formula; space group; case; method; remark; result
SrCaPd2O6; Amm2; -2.4% uniaxial strain along [010]; r²SCAN; -; "longest Pd bond length in the first coordination shell 2.039 Å; avg. transverse strain εT 0.586 %"
PdNi2; C2/m; -; r²SCAN; -; "DOS near EF (about ±0.2 eV) 1.215 states/eV per atom; spin polarization P close to the Fermi level -79.60 %; largest atomic spin magnetic moment 0.840 μ_B"
In3Ga4AlAs8; Pm; biaxially strained by +2% in the (010) plane; DFT-LDA; -; "strain energy 8.139 meV atom⁻¹; average in-plane stress (tensile positive) 2.644 GPa"
AuAlO2; I-42d; -; GGA-PBEsol; -; DOS near EF (about ±0.2 eV) 0.430 states/eV per atom
SrAgTeF; P4/nmm; -; HSE; -; calculated minimum direct band gap 2.384 eV
Zr3TiSe8; Cmmm; uniaxial strain ∥ [010]: +3%; SOGGA; -; "strain energy 9.107 meV atom⁻¹; uniaxial normal stress (compression negative) 3.893 GPa"
AgZnGaSe3; Cm; +1% uniaxial strain along [010]; HSEsol; -; calculated VBM–CBM gap 0.95 eV
Cd4ZnSe5; I-4; (001) plane strained biaxially by -3.6%, remaining dimensions unchanged; r²SCAN; -; calculated minimum direct band gap 1.284 eV
YGa2Sb; P4/mmm; -; SevenNet-l3i5 (machine-learned potential); -; V/N 22.8 Å³ per atom
SbN9; R-3; -; r²SCAN+D3(BJ); -; calculated minimum direct band gap 2.992 eV
Ruddlesden–Popper Sr4Cr3O10; -; (001) plane strained biaxially by +1.6%, remaining dimensions unchanged; r²SCAN; not the ground state; "average nearest-neighbour interatomic distance 2.081 Å; shortest O nearest-neighbour distance 1.852 Å; longest O bond length in the first coordination shell 1.971 Å"
Ta2NbAl5; I4/mmm; -; PET-OMAD-S (machine-learned potential); -; B0 134 GPa